Calculated properties

NaTh2(AsO4)3 (Cc)
functional: r²SCAN
shear modulus: 42 GPa
Young's modulus: 105 GPa

CuSO₄ (P1̄)
functional: r2SCAN+U+rVV10
shear modulus: 23 GPa
Young's modulus: 58 GPa

Ta2SnN (P-3m1)
functional: r²SCAN
shear modulus: 41 GPa
Young's modulus: 104 GPa

BaMn(PO₄)₂ (C2/m)
functional: r2SCAN+U
shear modulus: 52 GPa
Young's modulus: 127 GPa

MnGa (R-3m)
functional: r²SCAN
shear modulus: 55 GPa
Young's modulus: 135 GPa

Li2ZnSi (P63/mmc)
functional: r²SCAN
shear modulus: 46 GPa
Young's modulus: 105 GPa

Ti₃Ir₂AlB₄ (P6₃/mmc)
functional: r²SCAN
shear modulus: 153 GPa
Young's modulus: 379 GPa

SrCu₂GeSe₂S₂ (P3₁21)
functional: r²SCAN
shear modulus: 29 GPa
Young's modulus: 74 GPa

CaInN (P4/nmm)
functional: r2SCAN+rVV10
shear modulus: 52 GPa
Young's modulus: 128 GPa

CsZnAmSe₂S (Cmcm)
functional: r²SCAN
shear modulus: 17 GPa
Young's modulus: 42 GPa

Ba₄Sc₂Hf₂O₁₁ (Ima2)
functional: r²SCAN
shear modulus: 69 GPa
Young's modulus: 175 GPa

BeAl₂GeAs₄ (I4̄2m)
functional: r²SCAN
shear modulus: 50 GPa
Young's modulus: 123 GPa